According to DFT (LDA), the (110) facet of Co4Zn (space group I4/m) (11.8 Å thick) (remark: doubtful: it includes the strain energy of another functional's geometry) has an E_surf of 3.1 J m-2.
At the hybrid DFT (HSE06) level, the (11-20) surface of ScZnIn (space group P63mc) (6.7 Å film) (remark: doubtful: it includes the strain energy of another functional's geometry) shows an E_surf of 1.3 J m-2.
According to DFT (PBEsol), the (100) facet of As2BaIrMn (space group I-4m2) (3.9 Å thick) (remark: not the ground state) has an E_surf of 1.0 J m-2.
According to SCAN+rVV10, the (100) surface of HgGeSe (space group P21/m) (15.7 Å film) (remark: doubtful: it includes the strain energy of another functional's geometry) has an E_surf of 0.3 J m-2.
At the HSE12 level, the (10-10) facet of Ca3Ga3GePd2 (space group P-62m) (6.3 Å thick) (remark: doubtful: it includes the strain energy of another functional's geometry) shows an E_surf of 0.9 J m-2.
At the SevenNet-l3i5 (machine-learned potential) level, the (100) facet of Ga2NbTa2 (space group P4/mbm) (3.4 Å thick) shows an E_surf of 2.4 J m-2.
According to rev-vdW-DF2, the (110) facet of AgPdSr2 (space group Fm-3m) (13.2 Å thick) (remark: doubtful: it includes the strain energy of another functional's geometry) has an E_surf of 0.7 J m-2.
At the SevenNet-0 (machine-learned potential) level, the (110) surface of Co2GaGe (space group Fm-3m) (4.0 Å film) shows an E_surf of 1.1 J m-2.
According to DFT (r2SCAN), the (0001) facet of In7Mg2 (space group P-31m) (7.3 Å thick) has an E_surf of 0.5 J m-2.
According to MACE-MPA-0 (machine-learned potential), the (101) facet of Co5Ga4Mn (space group P4/mmm) (11.1 Å thick) has an E_surf of 2.2 J m-2.
According to MS1, the (110) facet of BiInPd2Ti2 (space group I-42d) (6.6 Å thick) (remark: doubtful: it includes the strain energy of another functional's geometry) has an E_surf of 1.5 J m-2.
At the hybrid DFT (HSE06) level, the (010) facet of CdS2Se2Zn3 (space group Cm) (4.0 Å thick) shows an E_surf of 0.3 J m-2.
According to hybrid DFT (HSE06), the (10-11) facet of Ag3Au3Ga (space group P63/m) (7.6 Å thick) (remark: doubtful: it includes the strain energy of another functional's geometry) has an E_surf of 1.0 J m-2.
At the DFT (r2SCAN) level, the (11-20) surface of La2RhPtP2 (space group P-6m2) (4.1 Å film) shows an E_surf of 1.3 J m-2.
According to MACE-MPA-0 (machine-learned potential), the (110) facet of CdO3Zn2 (space group I4/mmm) (9.0 Å thick) has an E_surf of 0.4 J m-2.
According to r²SCAN+D3(BJ)-ATM+SOC, the (001) facet of Bi2La3Te (space group Immm) (13.8 Å thick) (remark: doubtful: it includes the strain energy of another functional's geometry) has an E_surf of 1.1 J m-2.